Formula	Space group	Case	Theory	Result
LaSbS3	P21/c	(100) surface	the study of adsorption in HSE06+D4 (starting from r²SCAN+rVV10's structures)	H adsorption energy (HSE06+D4) 0.64 eV
MgCu<sub>5</sub>	R32	O<sub>i</sub> defect	MS2	E<sub>b</sub> of one added O atom 0.83 eV; ΔV<sub>rel</sub>(O_i) 10.6 Å3; change in total cell magnetisation on addition of one oxygen atom 0.00 Bohr magnetons
LiPdGa<sub>2</sub>	Fm-3m	(110) slab	r²SCAN	work function Φ 3.7 eV
Cu<sub>8</sub>InSn<sub>3</sub>S<sub>12</sub>	P1	-	B3LYP	magnetic moment 0.0 μB/atom
Mg<sub>4</sub>Hg<sub>3</sub>ZnSi<sub>8</sub>P<sub>16</sub>	I-4	-	r²SCANh	enthalpy of formation -0.4 eV/atom
ScIn<sub>3</sub>S<sub>6</sub>	R-3	elements: metals	r²SCAN+rVV10	energy cost of the most favourable interchange of two atoms of different species 0.15 eV
AlNbCl<sub>8</sub>	Cmcm	-	r²SCAN+rVV10	mass per unit volume 2.52 g/cm^3; formation energy with respect to competing phases 20 meV per atom; cohesion energy 3.77 eV/atom
Y8VNi7Bi8	F-43m	(100) surface	r²SCAN	E<sub>surf</sub> 1.1 J m-2